CuAgHPS4 (P1) by OFR2 => energy of mixing from Ag2HPS4 and Cu2HPS4 in the P1 structure 1.369 meV/atom